First-principles data

Task: estimate the rev-vdW-DF2 result for MoO2I adsorbed on the Mo(110) surface (remark: this method missed its lab check on binding energies; a bond is so stretched that an adsorbate may be little more than its pieces; some starts fell apart, so it may be short-lived).
Answer: ΔG_ads (harmonic approximation, 200 °C, 10 Pa) -4.79 eV, ΔG_ads (harmonic approximation, 300 °C, 10 Pa) -4.48 eV and ΔG_ads (harmonic approximation, 400 °C, 10 Pa) -4.18 eV